Calculated properties

| Compound | Symmetry | Functional | Result |
|---|---|---|---|
| Bi3Ta13O36 | P1, triclinic | r2SCAN | volume 12.8 Å3/atom |
| CsCuZrSe3 | Cmcm | r2SCAN | bulk elastic modulus 36 GPa |